Task: estimate the transition-state theory on r²SCAN+rVV10 (no better than guessing on published processes) result for the initial uptake of dicarbonyl(cyclopentadienyl)cobalt with no inhibitor on clean copper (111) versus OH-terminated amorphous SiO₂ (4.1 OH/nm²) (p_precursor = 10 Pa) (remark: this method missed its lab check on sticking probabilities; first steps on ideal surfaces, not a film's selectivity; one patch of a glass that a learned potential made; the slab has a lower form; this approach missed its lab check on selectivity; uptake on Cu(111) may be too high; uptake on SiO2 may be too low).
Answer: log10 uptake rate on Cu(111) minus log10 uptake rate on SiO₂ at 150 °C 17.8